Simulation summary

Formula & Space group & System & Theory & Frequency at 50% cumulative lattice thermal conductivity [1/cm] & Frequency at 90% cumulative lattice thermal conductivity [1/cm] \\
\hline
CuFeCr4Se4S4 & F-43m & at 600 K & DFT (r2SCAN) & 47 & 88 \\
B$_{2}$CoGeO$_{6}$ & R$\bar{3}$, no. 148 & absolute temperature 600 K & r2SCAN+U & 117 & 281 \\
pyrochlore In$_{2}$O$_{7}$Pt$_{2}$ & - & absolute temperature 600 K & DFT (r2SCAN) & 55 & 151 \\
Ba2InTaO6 & Fm-3m & at 300 K & DFT (r2SCAN) & 83 & 269 \\
Ba$_{3}$Ta$_{2}$MoO$_{9}$ (barium tantalum molybdenum oxide) & P$\bar{3}$m1, no. 164 & absolute temperature 600 K & r2SCAN+U & 72 & 303 \\
Mg3HgO4 & Pmn21 & at 600 K & DFT (r2SCAN) & 63 & 269 \\
CuSnIrS$_{4}$ (copper tin iridium sulfide) & Imma, no. 74 & absolute temperature 300 K & DFT (r2SCAN) & 45 & 123 \\
ScGaTeO6 & P-31c & at 600 K & DFT (r2SCAN) & 80 & 241 \\
OsTb6I10 & P-1 & T/K = 300 & r2SCAN+rVV10 & 19 & 55 \\
1T-PtS$_{2}$ & - & absolute temperature 600 K & r2SCAN+rVV10 & 90 & 141 \\
NaCr3O8 & C2/m & at 300 K & r2SCAN+U & 71 & 293 \\
Ge$_{2}$MgO$_{6}$Zn & C2/c, no. 15 & absolute temperature 300 K & DFT (r2SCAN) & 65 & 234 \\
chalcopyrite CuInS$_{2}$ & - & absolute temperature 300 K & DFT (r2SCAN) & 36 & 80 \\
Ba$_{2}$MgO$_{7}$Si$_{2}$ & C2/c, no. 15 & absolute temperature 600 K & DFT (r2SCAN) & 54 & 462 \\
F$_{6}$MgSi & R$\bar{3}$, no. 148 & absolute temperature 300 K & DFT (r2SCAN) & 84 & 259 \\
MoO$_{3}$ (molybdenum oxide) & R3c, no. 161 & absolute temperature 600 K & DFT (r2SCAN) & 94 & 384 \\